We ran TASK on IrAuS4 (space group P2/m) and found that its theoretical min. direct gap is 1.097 eV. We ran PBEsol on NbS3-I (space group P-1) (+1.6% biaxial strain in the (001) plane) and found that its theoretical min. direct gap is 0.585 eV. Measurements on unstrained NbS3 (type II, P21/m) find a band gap of 0.38 eV (Peierls (CDW) gap 2Δ, below the Peierls transition, resistivity).